Within finite-field PBEsol, those unreacted N-H bonds that were held in place (21 per cell) around the step N-H* + Mo(NtBu)2(NMe2)2 → N-Mo(NtBu)2(NMe2)* + HNMe2 on β-Si3N4(0001) covered with NH2 (6.0 nm⁻²) and NH (6.0 nm⁻²) (1.5 nm² cell) (remark: not checked against measurements; the product may have lower forms; each bond is taken as a local mode) is found to have a total infrared stretching intensity after the reaction step, polarised perpendicular to the surface of 183 km/mol. Within finite-field PBEsol, those unreacted O-H bonds that were held in place (4 per cell) around the step Mo(CO)6 → Mo(CO)5* + CO on alpha-cristobalite SiO2 (101) surface carrying 4.9 × 10¹⁴ single silanols/cm² (1.6 nm² cell) (remark: not checked against measurements; each bond is taken as a local mode) is found to have a sum of the infrared intensities of their stretching vibrations before the step, for light polarized along the surface normal of 24 km/mol. Within finite-field PBEsol, those unreacted O-H bonds that were held in place (4 per cell) around the step OH* + aniline → NHPh* + H2O on hydroxylated m-HfO2(-111) with 2.3 terminal and 2.3 bridging OH groups per nm² (1.3 nm² cell) (remark: not checked against measurements; each bond is taken as a local mode) is found to have a sum of the infrared intensities of their stretching vibrations before the step, for light polarized along the surface normal of 104 km/mol. Within finite-field PBEsol, those unreacted O-H bonds that were held in place (4 per cell) around the step O-H* + MoO2Cl2 → O-MoO2Cl* + HCl on hydroxylated bixbyite Y2O3(111), with 3.1 bridging OH per nm² (1.9 nm² cell) (remark: not checked against measurements; the product may have lower forms; each bond is taken as a local mode) is found to have a total infrared stretching intensity after the reaction step, polarised perpendicular to the surface of 45 km/mol. Those unreacted Si-H bonds that were held in place (8 per cell) around the step Si-H* + HfCl4 → Si-HfCl3* + HCl on Si(111):H with one H on every atop site (1.2 nm² cell) was studied in finite-field PBEsol (remark: not checked against measurements; each bond is taken as a local mode), where its sum of the infrared intensities of their stretching vibrations before the step, for light polarized along the surface normal equals 91 km/mol. Within finite-field PBEsol, those unreacted Ge-H bonds that were held in place (4 per cell) around the step Ge-H* + SiMe3(NMe2) → Ge-SiMe3* + HNMe2 on Ge(111), with one H on each top Ge atom (1.2 nm² cell) (remark: not checked against measurements; each bond is taken as a local mode) is found to have a sum of the infrared intensities of their stretching vibrations before the step, for light polarized along the surface normal of 95 km/mol.